First-principles data

Formula, Symmetry, Case, Method, Remark, Result
monoclinic Mg3ZnAl, #12, -, hybrid DFT (HSE06), -, DOS within ~0.2 eV of E_F 0.279 states/eV per atom
(0001)-oriented hexagonal ZrZn3 surface, #194, 4.3 Å thick, DFT (r2SCAN), doubtful, DOS within ~0.2 eV of E_F 0.743 states/eV per atom
cubic MoCo2Al, #225, -, DFT (r2SCAN), -, DOS within ~0.2 eV of E_F 0.572 states/eV per atom; mean magnitude of the group velocity on the Fermi surface 3.000 10⁵ m/s; spin polarisation in the vicinity of the Fermi level 94.04 %; largest local magnetic moment (spin contribution) 1.346 μ_B
tetragonal Cr2Co, #139, -, hybrid DFT (HSE06), -, DOS within ~0.2 eV of E_F 0.402 states/eV per atom; mean magnitude of the group velocity on the Fermi surface 5.470 10⁵ m/s
(110)-oriented tetragonal Ba4Mg5La surface, #123, 8.9 Å thick, r2SCAN+SOC, -, DOS within ~0.2 eV of E_F 1.186 states/eV per atom
(11-20)-oriented hexagonal YZrB4 surface, #191, 8.0 Å thick, DFT (r2SCAN), -, DOS within ~0.2 eV of E_F 0.391 states/eV per atom
tetragonal Pt5PdCu4, #123, -, r2SCAN+SOC, doubtful, DOS within ~0.2 eV of E_F 0.987 states/eV per atom
orthorhombic TiIr5, #65, -, DFT (PBEsol), -, "DOS within ~0.2 eV of E_F 0.809 states/eV per atom; arithmetic mean of the Voigt and Reuss shear moduli 210.7 GPa; Young's modulus (Voigt–Reuss–Hill average) 524.7 GPa; Poisson's ratio (Hill) 0.245; polycrystalline P-wave velocity 5.611 km s⁻¹; speed of sound (shear waves, polycrystal) 3.261 km s⁻¹"
(100)-oriented monoclinic FePt surface, #12, 4.3 Å thick, DFT (PBEsol), -, DOS within ~0.2 eV of E_F 0.960 states/eV per atom; spin polarisation in the vicinity of the Fermi level -54.05 %; largest local magnetic moment (spin contribution) 2.966 μ_B
Sc4Co, I4/m, "(101) surface, 5.9 Å film", GAM, -, DOS within ~0.2 eV of E_F 1.859 states/eV per atom
(010)-oriented monoclinic WMoSiGe3 surface, #8, 4.9 Å thick, hybrid DFT (HSE06), -, DOS within ~0.2 eV of E_F 0.324 states/eV per atom
(001)-oriented orthorhombic TaPd3 surface, #59, 4.8 Å thick, DFT (r2SCAN), doubtful, DOS within ~0.2 eV of E_F 0.602 states/eV per atom